r2SCAN on HSE06 geometries run on monoclinic hafnium oxide, nitrogen–nitrogen complex (N_{O}–N_{O}), charge -1, spin 1/2, on the O site with 4 Hf at a mean 2.20 Å and the O site with 4 Hf at a mean 2.20 Å, about Ci symmetry, nucleus: O with 4 Hf at 2.14 to 2.26 Å, 2.78 Å from the atom with the most spin, mean of 2 alike (remark: this charge is never the stable one; the sign means little, as η is near 1) finished: ¹⁷O CQ = 0.67 MHz
r2SCAN on HSE06 geometries run on alpha-quartz SiO2 (P3221), Zr on Si's site, charge -1, spin 1/2, about C2 symmetry, nucleus: O with 2 Si at 1.61 to 1.63 Å, 3.42 Å from the atom with the most spin, mean of 2 alike (remark: a lower, rearranged state exists) finished: ¹⁷O CQ = -5.08 MHz, atomic spin population (Voronoi partitioning) = 0.007 electrons
r2SCAN on HSE06 geometries run on sapphire (alumina), zinc-on-aluminum substitution, charge 0, spin 1/2, about C1 symmetry, nucleus: O with 3 Al at 1.89 to 1.99 Å and 1 Zn at 2.08 Å, with the most spin finished: ¹⁷O CQ = -4.65 MHz, atomic spin population (Voronoi partitioning) = 0.273 electrons